First-principles data

reduced-density amorphous InGaZnO<sub>4</sub> (ρ = 4.75 g cm⁻³), Zn atom (bonded to 5 O; 2.93 Å from the defect) at interstitial H (charge -1; as H on metal; nearest metals Ga at 1.6 Å, In at 2.9 Å, Zn at 2.9 Å, In at 3.1 Å and Zn at 3.1 Å)
functional: DFT (r2SCAN)
remark: such values missed their lab check; a learned potential made the glass; the structure isn't a minimum in HSE06; usually not the lowest form at this charge; includes a lasting rearrangement of the glass
quadrupole coupling C_Q of ⁶⁷Zn: 17.0 MHz
field-gradient asymmetry η: 0.28